Formula	Space group	Case	Theory	Remark	Result	lab value
LiAgHgGeS4	Pc	-	r2SCAN meta-GGA	-	modulus of rigidity 17 GPa; modulus of elasticity 45 GPa	-
Mn2Sc3In2Ti4N8	P-3m1	-	r2SCAN meta-GGA	-	magnetization M 0.00 μ_B/atom	-
orthorhombic Al1 O6 Y3 (010)	Pnma, orthorhombic	-	r2SCAN meta-GGA	-	surface energy per unit area 1.38 J m⁻²	-
monoclinic Au2 Cu7 Ga2 Ir1 Pt4	P2/m, monoclinic	-	r2SCAN meta-GGA	-	modulus of rigidity 50 GPa; modulus of elasticity 139 GPa	-
tetragonal Lu2 O7 Si2	P4_32_12, tetragonal	-	r2SCAN meta-GGA	-	ρ_calc 6.70 g/cm3; E_hull (compound itself excluded from the hull) 9 meV atom⁻¹; cohesive energy E_c 6.92 eV/atom	Lu2 O7 Si2 (type C (monoclinic), C2/m): density = 6.1 g/cm³ (powder, X-ray density)
rhombohedral Al2 C3 N6 (10-10)	R-3c, rhombohedral	-	r2SCAN meta-GGA	-	surface energy per unit area 0.66 J m⁻²	-
antiperovskite Ti3AlN	-	-	r2SCAN meta-GGA	-	modulus of rigidity 28 GPa; modulus of elasticity 81 GPa	-
FeAsP	P212121	(102) surface	r2SCAN meta-GGA	-	ΔE_ads of undissociated H2 at the r²SCAN level -0.76 eV	-
monoclinic C1 F6 O2 Te1	P2/m, monoclinic	-	r²SCAN+rVV10	-	theoretical minimum direct band gap 4.06 eV	-
triclinic B16 Cu15 H1 O1 Se31	P1, triclinic	-	r²SCANh	-	mean atomic volume 16.8 Å3/atom	-
orthorhombic Ca1 Se5 Si2	Pbam, orthorhombic	-	r2SCAN meta-GGA	-	ΔE_f -0.95 eV/atom	-
Li2NiCoO4	P-1	(1-11) surface, on: cation	r²SCAN+U	with the H2O split	adsorption energy E_ads of H2O on a surface metal or metalloid cation -0.65 eV; adsorption energy difference (CO minus H2O) at a metal or metalloid cation site -0.05 eV	-
hexagonal ZrRuAs	-	-	r2SCAN meta-GGA	-	mean atomic volume 16.4 Å3/atom	-
orthorhombic Bi1 Na1 O6 Ti2	Amm2, orthorhombic	-	r2SCAN meta-GGA	-	ΔE_f -2.66 eV/atom	-
MgAuGa	P-62m	-	r2SCAN meta-GGA	-	K_0 86 GPa	-
orthorhombic Eu1 O3 Tc1	Pnma, orthorhombic	-	HSE06 hybrid DFT	-	mean atomic volume 12.3 Å3/atom	-
CoSbS	P213	-	HSE06 hybrid DFT	-	theoretical minimum direct band gap 1.58 eV	CoSbS (pararammelsbergite type, Pbca): band gap = 0.5 eV (thermal gap, from data above 600 K, resistivity vs temperature)
K2Br	P63/mmc	-	r2SCAN meta-GGA	-	magnetization M 0.00 μ_B/atom	-
hexagonal Al3 Eu1	P6_3/mmc, hexagonal	-	r2SCAN meta-GGA	-	mean atomic volume 20.5 Å3/atom	-
orthorhombic Al1 Se2 Y4	Cmcm, orthorhombic	-	r²SCAN+rVV10	-	ρ_calc 4.89 g/cm3; E_hull (compound itself excluded from the hull) 33 meV atom⁻¹; cohesive energy E_c 5.09 eV/atom; DOS at the Fermi level 0.65 per eV per atom	-
triclinic Al1 F32 Ga6 In8 Mo1	P-1, triclinic	-	r2SCAN meta-GGA	the magnetic order is undecided	magnetization M 0.06 μ_B/atom	-
rhombohedral In2 N4 W1	R-3, rhombohedral	-	r2SCAN meta-GGA	-	theoretical bandgap energy 2.34 eV	-
orthorhombic Ge3 Ir2 Pt1 Rb2	Pmmn, orthorhombic	-	r2SCAN meta-GGA	-	magnetization M 0.00 μ_B/atom	-
monoclinic Cl5 Rh1 Sn1 (10-2)	P2_1/c, monoclinic	-	r2SCAN meta-GGA	-	surface energy per unit area 0.02 J m⁻²	-